{"formula": "NaTaN2", "sg": "I-42d", "case": "O substituting for N, 1 in 16", "xc": "HSE", "remark": "doubtful: it includes the strain energy of another functional's geometry", "substitutional energy [eV]": -1.23}
{"formula": "Ti5Nb2C6N", "sg": "P1", "case": "neutral N-on-C antisite (site 4 of 6), 28-atom cell, from the pure elements", "xc": "GGA-PBEsol", "formation enthalpy [eV]": -1.75}
{"formula": "TlCu2InCl6", "sg": "R-3", "case": "Al substituting for In, 1 in 4", "xc": "DD-RSH-CAM", "computed largest Eg near the Fermi energy [eV]": 4.921, "computed electronic gap between occupied and empty levels [eV]": 4.921}
{"formula": "ordered Mg₀.₂Zn₀.₈Rh", "sg": "P4/mmm", "case": "Al substitutional on Zn (AlZn) (site 2 of 2), 1 in 16", "xc": "PET-OMat-S (machine-learned potential)", "substitutional energy [eV]": -1.72}
{"formula": "Ta₄MoS₁₀", "sg": "R3m", "case": "vanadium substitutional on Ta (site 4 of 4), 8.33% V", "xc": "r2SCAN+D3(BJ)", "lattice parameter a [Å]": 3.286, "cell parameter along the c axis [Å]": 91.35, "⟨d⟩ from the doped site to its 6 NNs [Å]": 2.419, "per-atom volume change ΔV/V0 [%]": -0.387}
{"formula": "Zr3Se4", "case": "(001) film, about 12 Å thick, with Te for the outermost Se", "xc": "GGA-PBEsol", "WF [eV]": 4.62}
{"formula": "Mn2CoGe", "sg": "F-43m", "case": "Ta substituting for Co, 1 in 8", "xc": "r²SCAN", "electronic DOS in a window of about ±0.4 eV centered on the Fermi energy [states/eV per atom]": 0.417, "spin polarization near the Fermi level [%]": 11.25, "total spin magnetic moment of the cell [μ_B]": 61.99, "maximum local spin moment [μ_B]": 3.730}
{"formula": "Ba₂SrMg", "sg": "P4/mmm", "case": "In substitutional on Mg (InMg), 1 in 8", "xc": "r2SCAN+SOC", "electronic DOS in a window of about ±0.4 eV centered on the Fermi energy [states/eV per atom]": 1.156}
{"formula": "In2Te", "sg": "C2/m", "case": "(110) surface, 12.4 Å film", "xc": "rMS-RPBEl", "electronic DOS in a window of about ±0.2 eV centered on the Fermi energy [states/eV per atom]": 0.343}
{"formula": "B5P2As2Sb", "sg": "R3m", "case": "neutral As vacancy (site 1 of 2), 30-atom cell", "xc": "r2SCANh", "remark": "doubtful: the moment doesn't fit the electron count, so bands are partly filled on this k-mesh", "computed electronic gap between occupied and empty levels [eV]": 0.000, "total spin magnetic moment of the cell [μ_B]": 0.778, "maximum local spin moment [μ_B]": 0.270}
{"formula": "Cs₂Po₅", "sg": "C2/m", "xc": "PET-MAD-S 1.6 (machine-learned potential)", "Hill-averaged shear modulus GH [GPa]": 8.02, "E_Hill [GPa]": 21.08, "Poisson's ratio (Hill)": 0.315, "longitudinal sound velocity vl (polycrystalline) [km/s]": 2.084, "polycrystalline transverse sound velocity [km/s]": 1.083, "Debye temperature from elastic constants [K]": 101.1}
{"formula": "Ba2SrGa", "sg": "P4/mmm", "case": "(110) surface, 8.7 Å film", "xc": "r²SCAN", "mean nearest-neighbor separation [Å]": 3.649, "film thickness t from the outermost nuclear positions [Å]": 6.073, "separation of the closest pair of atoms [Å]": 3.393}
{"formula": "WTi₅C₄Si₂", "sg": "P3m1", "xc": "HSE", "electronic DOS in a window of about ±0.4 eV centered on the Fermi energy [states/eV per atom]": 0.234}
{"formula": "ordered Sn₀.₅Ge₀.₅Se", "case": "atomically thin sheet", "xc": "SG4", "electron affinity [eV]": 3.39}
{"formula": "WTiO₄", "sg": "P2₁2₁2", "case": "(100)-oriented surface, 11.6 Å film", "xc": "GGA-PBEsol", "surface energy per unit area [J/m²]": 1.32}
{"formula": "CuGeAsTe", "sg": "R3m", "case": "neutral Ge vacancy, 28-atom cell, from the pure elements", "xc": "HSE", "remark": "doubtful: it includes the strain energy of another functional's geometry", "formation enthalpy [eV]": 1.63}